1. ordered Ta$_{0.5}$Nb$_{0.5}$S$_2$ in P-6m2: r2SCAN meta-GGA width of the clear window above the lowest plasmon 0.58 eV, width of the hyperbolic range of photon energy 0.50 eV, chroma C* 10, lightness L* 57, redness a* 2, yellowness b* -10